DFT results

an extra C atom in amorphous Mo2C, in one cell, at the most stable site, with nearby atoms Mo 2.06, Mo 2.09, Mo 2.11, Mo 2.13, Mo 2.13, Mo 2.23 Å away, without zero-point energy / r2SCAN (remark: not checked against measurements; a learned potential made the glass) / heat of solution per atom at the most favorable site, relative to diamond: -0.57 eV
additional O atom in a-Ta39Al14N47, in one cell, at the most stable site, with nearby atoms Al 1.78, Al 1.81, Ta 2.18, Ta 2.29 Å away, without zero-point energy / PBEsol on rescaled r2SCAN geometries (remark: not checked against measurements; a most stable site has a host atom moved to another place, and a lower one may have been missed; a learned potential made the glass) / ΔE_sol per atom from triplet O2(g) at the lowest-energy site: -4.51 eV
additional C atom in a-TaN, single model cell, deepest site, distances to Ta of 2.09, 2.16, 2.20, 2.22, 2.31, 2.40 Å, excluding zero-point vibrations / r2SCAN (remark: not checked against measurements; a most stable site has a host atom moved to another place, and a lower one may have been missed; a learned potential made the glass) / heat of solution per atom at the most favorable site, relative to diamond: -1.09 eV
additional O atom in a-Ni50Zr50, single model cell, deepest site, distances to Zr of 2.25, 2.32, 2.33, 2.33, 2.33, 2.35 Å, excluding zero-point vibrations / PBEsol on rescaled r2SCAN geometries (remark: not checked against measurements; a site's energy may be too low, if the glass itself settled; a most stable site has a host atom moved to another place, and a lower one may have been missed; a learned potential made the glass) / ΔE_sol per atom from triplet O2(g) at the lowest-energy site: -5.33 eV
an extra B atom in amorphous W2N, in one cell, at the most stable site, with nearby atoms W 2.23, W 2.23, W 2.24, W 2.25, W 2.29, W 2.36, W 2.53 Å away, without zero-point energy / RPBE on rescaled r2SCAN geometries (remark: not checked against measurements; a learned potential made the glass) / lowest-energy-site solution energy per atom vs. α-rhombohedral B: -2.01 eV
an extra He atom in amorphous Ta2N, in one cell, at the most stable site, with nearby atoms Ta 2.20, N 2.23, N 2.40, N 2.49, Ta 2.78 Å away, without zero-point energy / RPBE on rescaled r2SCAN geometries (remark: not checked against measurements; a learned potential made the glass) / solution energy at the most stable site per atom, relative to He gas: 1.32 eV
additional H atom in a-W36Si14N50, one simulation cell, preferred (lowest-energy) site, with W at 1.86 Å, W at 1.91 Å and N at 2.45 Å, ZPE neglected / PBEsol on rescaled r2SCAN geometries (remark: not checked against measurements; a site's energy may be too low, if the glass itself settled; a learned potential made the glass) / ΔE_sol per atom from H2(g) at the lowest-energy site: -0.98 eV
additional O atom in a-WN, one simulation cell, energetically preferred site, three W atoms at 1.96, 1.99 and 2.02 Å, ZPE neglected / RPBE on rescaled r2SCAN geometries (remark: not checked against measurements; a most stable site has a host atom moved to another place, and a lower one may have been missed; a learned potential made the glass) / ΔE_sol per atom from triplet O2(g) at the lowest-energy site: -2.46 eV